{"formula": "bilayer of GaSe-type GaInTe2 (Te-Ga-In-Te from the bottom) in AbbA CbbC stacking", "case": "anion positions in capital letters, lowest atomic plane first", "xc": "LDA", "remark": "not checked against measurements", "E − E(AbbA BaaB) [meV per unit cell]": -6.18, "vertical distance between the nearest atomic planes of adjacent layers [Å]": 3.087, "potential step ΔV (upper minus lower vacuum) [mV]": -235.6, "interlayer shear mode frequency in the rigid-layer approximation [cm⁻¹]": 15.7, "ω_LBM (rigid layers) [cm⁻¹]": 21.0}
{"formula": "antiparallel bilayer of GaSe-type AlSe on GaSe midway between AbbA BaaB and AbbA CbbC stacking", "case": "bottom-up stacking notation, uppercase anions, strained into a commensurate 1×1 cell", "xc": "HSE06-D3(BJ) on r2SCAN+rVV10 geometries", "remark": "not checked against measurements; sensitive to the layer spacing, which this method didn't relax", "E − E(AbbA BaaB) [meV per unit cell]": 18.58}
{"formula": "antiparallel bilayer of GaSe-type AlSe midway between AbbA BaaB and AbbA CbbC stacking", "case": "anion positions in capital letters, lowest atomic plane first", "xc": "LDA", "remark": "not checked against measurements", "E − E(AbbA BaaB) [meV per unit cell]": 13.22, "vertical distance between the nearest atomic planes of adjacent layers [Å]": 3.305}